Computed values

We ran LAK on r2SCAN geometries on an O atom (bonded to 2 In, 1 Ga and 1 Zn; 2.61 Å from the defect) at interstitial H (charge -1; as H on metal; nearest metals In at 1.8 Å, Zn at 2.7 Å, Zn at 2.7 Å, Ga at 2.9 Å and Ga at 3.3 Å) in amorphous InGaZnO4 of low density (5.24 g/cm³) (remark: such values missed their lab check; a learned potential made the glass; usually not the lowest form at this charge; the sign means little, as η is near 1) and found that its quadrupole coupling C_Q of ¹⁷O is 2.28 MHz.
When the reaction [C2H3O2]* + Ru(dmpd)2 → dmpd* + [C2H3O2]Ru(dmpd) (Ru(dmpd)2 = bis(2,4-dimethylpentadienyl)ruthenium) at a full inhibitor layer of acetic acid (bound by AcOH + OH* → C2H3O2* + H2O; 3.4 per nm²) on amorphous SiO<sub>2</sub> with 4.1 OH/nm² (lateral cell area: 1.45 nm²) is calculated with r2SCAN+rVV10 (remark: not checked against measurements; one patch of a glass that a learned potential made; the by-product is still bonded; the slab has a lower form), the reaction energy (from the separated reactants to an intermediate that still holds the by-product) is 0.06 eV.